First-principles data

According to HSE06, tetragonal indium phosphide InP [P4_2/mnm, no. 136] has a calculated lowest direct band-gap energy E_dir of 1.508 eV. In experiments on InP (zincblende, F-43m), the band gap is 1.42 eV (0 K).

At the MGGAC level, tetragonal MgGa2SiP4 [I-42m, no. 121] shows a calculated lowest direct band-gap energy E_dir of 2.208 eV.

At the SOGGA level, tetragonal Li3BN2 [P4_2/mnm, no. 136] (at p = 5 GPa) shows a calculated lowest direct band-gap energy E_dir of 3.876 eV.

According to vdW-DF2, hexagonal Mg3BN3 [P6_3/mmc, no. 194] (-0.8% (10-10) biaxial strain) has a calculated lowest direct band-gap energy E_dir of 1.493 eV.